First-principles data

crystal, symmetry, system, theory, remark, result
alpha-alumina, "R-3c, #167", "N-for-O substitution next to an O-site vacancy (N_O–V_O), spin-polarized, total moment 1 μB at charge state +2 and 0 μB at charge state +1, not the lowest-energy structure but a metastable one at charge state +2", r²SCAN, "such barriers missed their lab check, and real ones can be far lower", classical capture barrier from the configuration-coordinate curves (hole capture at charge +1) 0.03 eV; Marcus capture barrier (hole capture at charge +1) 0.03 eV
amorphous indium gallium oxide with an atomic In:Ga ratio of 1:1, -, "O atom (bonded to 3 Ga; 3.08 Å from the defect) at interstitial H (charge -1; as H on metal; nearest metals In at 1.8 Å, In at 2.1 Å, In at 3.1 Å, Ga at 3.3 Å and Ga at 3.3 Å)", r²SCAN, such values missed their lab check; a learned potential made the glass; usually not the lowest form at this charge; includes a lasting rearrangement of the glass, quadrupole coupling C_Q of ¹⁷O 5.41 MHz; field-gradient asymmetry η 0.62
c-indium oxide, -, "Ga-for-In substitution next to a N-for-O substitution (Ga_In–N_O), charge 0, spin 1/2, on the In site with 6 O at a mean 2.19 Å, about C1 symmetry, nucleus: Ga with 4 O at 1.97 to 2.25 Å and 1 N at 2.00 Å, part of the defect, 2.0 Å from the atom with the most spin", r²SCAN on HSE06 geometries, -, quadrupole coupling eQVzz/h of ⁶⁹Ga -18.6 MHz; net spin on the atom (in its Voronoi cell) -0.010 electrons
gaseous TiEt4, -, name: tetraethyltitanium, ωB97M-V//ωB97X-D3(BJ), -, Ti 3d share of the extra electron's orbital in the relaxed anion 92 %; root-mean-square radius of the extra electron's orbital in the relaxed anion 1.2 Å
the aqueous oxidation of the Si-H bond of Si(CH3)3-H (a cluster model of hydrogen-rich SiC or SiCO) by H2O2, -, "3 further explicit waters, etchant at 1 mol/L, one-step oxidation", DLPNO-CCSD(T)/CBS//B3LYP-D4 plus ωB97M-V/SMD solvation, "this method missed its lab check; B3LYP-D4 and ωB97M-V disagree, so the saddle may be misplaced", "Gibbs energy barrier at 25 °C (largest rise from the reactants or any minimum reached first) 140.9 kJ/mol; log10 of the Eyring rate per bond in s⁻¹ (25 °C, 1 mol/L of etchant) -11.9"
hydroxylated hexagonal La2O3(0001) surface at a coverage of 10.0 OH nm⁻², -, "surface O atom (bonded to H and 2 La; accepting an H bond from O; level with the adsorbate-free surface's top heavy atom) beside the adsorbed product of the step O-H* + O-AlEt2* → (O)2AlEt* + C2H6 (earlier: AlEt3 monomer binds at O-H and loses Et as C2H6), adsorbate coverage of 0.83 per nm²", PBEsol ΔSCF on r²SCAN+rVV10 geometries, "its lab check passed, but had no case like this; one of several forms of this termination; the surface is metastable, as it has a lower form; the product may have lower forms; a little less sure, as it converged slowly", "core-level O 1s binding energy (from the vacuum level of the adsorbate-free surface, calibrated to one measured line) 534.32 eV"
Ga at the Σ7 (321)[-111] symmetric tilt grain boundary in bcc Mo, -, "substituting for Mo 1.8 Å from the boundary plane, one solute atom per 0.93 nm²", r²SCAN, this method missed its lab check, segregation energy from a substitutional site in bulk Mo (negative if bound) -0.62 eV
"H/Si0.5Ge0.5(100)-(2×1) with two H per dimer, one on each atom", -, "Cl atom (in BCl2; bonded to B; one of 2 alike) of the adsorbed product of the step Si-H* + BCl3 → Si-BCl2* + HCl, adsorbate coverage of 0.82 per nm²", PBEsol ΔSCF on r²SCAN+rVV10 geometries, not checked against measurements; one random arrangement of the alloy; the product may have lower forms, core-level Cl 2p3/2 binding-energy shift (relative to Cl bonded to B in gaseous BCl3) -2.32 eV
α-As2Te3, C2/m, "interstitial Si, with the pure elements as reservoirs", rev-vdW-DF2 with HSE06 band edges, a lower state may be missing; the guest may have taken a host atom's site; not checked against measurements, formation energy with Fermi level in mid gap 0.56 eV
gallium arsenide, "F-43m, #216", "As-core undissociated 60° dislocation with Sn on the Ga site,, Burgers vector 1/2⟨110⟩, line along ⟨110⟩, glide plane (111), core structure: glide set, with a 5/7 ring and a single period, one defect per 16.0 Å of line", dielectric-dependent r²SCAN hybrid on r²SCAN geometries, "the same calculation in r2SCAN missed its lab check in Si; includes the potential of a charged line, which depends on the cell", "binding energy to the dislocation (positive if they attract, charge +1) 0.28 eV"
bare β-Si3N4 (0001) surface, -, "C atom (bonded to 3 H and C; 1.8 Å above the adsorbate-free surface's top heavy atom) of intact adsorbed Ti(OiPr)4, adsorbate coverage of 0.67 per nm²", HSE06 ΔSCF on r²SCAN+rVV10 geometries, "its lab check passed, but had no case like this; the surface is metastable, as it has a lower form", "core-level C 1s binding energy (from the vacuum level of the adsorbate-free surface, calibrated to one measured line) 290.78 eV"
amorphous In-Ga oxide (In:Ga = 1:2), -, "O atom (bonded to 1 In and 2 Ga; 3.90 Å from the defect) at interstitial H (charge -1; as H on metal; nearest metals Ga at 1.6 Å, In at 2.5 Å, Ga at 2.7 Å, Ga at 2.8 Å and In at 3.5 Å)", r²SCAN, "not checked against measurements; a learned potential made the glass; usually not the lowest form at this charge; includes a lasting rearrangement of the glass; without the cell's charged background, about 0.2 eV higher per unit of positive charge; with the core hole its sign may differ", initial-state O 1s binding-energy shift (relative to its element's mean in the defect-free film) -0.13 eV; initial-state O 1s binding-energy shift (relative to the same atom without the defect) 0.00 eV
CH3CH2I on Ru(0001) with 1.9 preadsorbed MeCp ligands per nm², -, in-plane cell area 1.59 nm², rev-vdW-DF2, this method missed its lab check on clean surfaces; the clean surface's cell may differ in width, change in adsorption energy from the clean surface (positive if weaker) 0.23 eV
La3Cd2As6, "C2/m, #12", "r2SCAN-relaxed structure, b < c < a", PBEsol + Boltzmann transport with a constant mean free path, "the same calculation in r2SCAN missed its lab check; the mean Hall coefficient's sign depends on the scattering that is assumed; so anisotropic that a polycrystal's value can lie far from the mean; numerically unsure, as it hardly conducts in one direction", apparent carrier density from the size of the mean Hall coefficient at 295 K 0.412 ×10²² cm⁻³
Si30B8O72 glass (a borosilicate with cation ratio B:Si = 4:15), -, one H2O molecule, transition-state theory on r²SCAN on r²SCAN+rVV10 geometries, "not checked against measurements; the glass is a bond-switching model; may hold only below about 10^5 Pa; uncertain by an order of magnitude or more; a real film may be far more permeable; in some cells what the saddle joins is unconfirmed, or the barrier is only a lower bound for its path, or a lower path may be missing", "log10 of the permeability in mol/(m s Pa) (dilute gas, 25 °C, median over 5 cells) -23.1"
3C-silicon carbide, -, "W-for-Si substitution (W_Si), spin-polarized, total moment 1 μB at charge state +1 and 2 μB at charge state 0", r²SCAN, such values missed their lab check, "relaxation energy (charge +1, from the geometry of charge 0) 0.29 eV; Huang Rhys factor (charge +1, from the geometry of charge 0) 3.4; effective phonon energy (charge +1, along the +1/0 configuration coordinate) 76 meV; relaxation energy (charge 0, from the geometry of charge +1) 0.27 eV; Huang Rhys factor (charge 0, from the geometry of charge +1) 3.3; effective phonon energy (charge 0, along the +1/0 configuration coordinate) 74 meV"